Calculated properties

At the r2SCAN level, tetragonal MgBa2F6 [I4/mmm] ((001)-plane biaxial strain: +1.5%) shows a strain energy E_s of 2.395 meV atom⁻¹ and an average in-plane stress (tensile positive) of 1.674 GPa.

According to EDIP (force field), 4H-SiC [P6_3mc] ((10-10)-plane biaxial strain: -1.5%) has a strain energy E_s of 7.289 meV atom⁻¹ and an average in-plane stress (tensile positive) of -7.628 GPa.

At the LDA level, orthorhombic RbHS [Cmcm] (+2% biaxial (001) strain at constant perpendicular cell length) shows a strain energy E_s of 1.789 meV atom⁻¹ and an average in-plane stress (tensile positive) of 0.684 GPa.

According to r2SCAN, tetragonal Li5PS [P4/mmm] (+0.8% [001] uniaxial strain) has a strain energy E_s of 0.175 meV atom⁻¹ and a uniaxial stress σ (positive in tension) of 0.499 GPa.

At the PET-OMat-S (machine-learned potential) level, monoclinic Al2SrO4 [C2] ((010)-plane biaxial strain: +0.75%) shows a strain energy E_s of 0.704 meV atom⁻¹ and an average in-plane stress (tensile positive) of 1.056 GPa.

At the PET-MAD-S 1.6 (machine-learned potential) level, stannite InZn2CuS4 [I-42m] (+1.6% [110] uniaxial strain) shows a strain energy E_s of 1.201 meV atom⁻¹ and a uniaxial stress σ (positive in tension) of 1.181 GPa.

At the r2SCAN+D3(BJ) level, trigonal GaIn2TeSe2 [P3m1] (-1.6% [11-20] uniaxial strain) shows a strain energy E_s of 1.557 meV atom⁻¹ and a uniaxial stress σ (positive in tension) of -1.056 GPa.

At the r2SCAN+D3(BJ)+SOC level, brownmillerite In2Sr2O5 [Ima2] (+1.6% [100] uniaxial strain) shows a strain energy E_s of 1.289 meV atom⁻¹ and a uniaxial stress σ (positive in tension) of 1.679 GPa.

According to HISS, hexagonal Ga3Cu2La [P6/mmm] ((10-10)-plane biaxial strain: -1.6%) (remark: doubtful) has a strain energy E_s of 4.385 meV atom⁻¹.

According to PET-OMat-S (machine-learned potential), orthorhombic RhW [Pmma] ((010)-plane biaxial strain: +2.4%) has a strain energy E_s of 27.30 meV atom⁻¹ and an average in-plane stress (tensile positive) of 12.13 GPa.

At the PBEsol level, orthorhombic SnCa3F2 [Cmcm] ((001)-plane biaxial strain: +1.6%) shows a strain energy E_s of 2.709 meV atom⁻¹ and an average in-plane stress (tensile positive) of 1.189 GPa.

At the Stillinger-Weber (force field) level, trigonal ordered ZnS0.25Se0.75 [P3m1] (-1.5% biaxial (0001) strain at constant perpendicular cell length) shows a strain energy E_s of 5.387 meV atom⁻¹ and an average in-plane stress (tensile positive) of -2.768 GPa.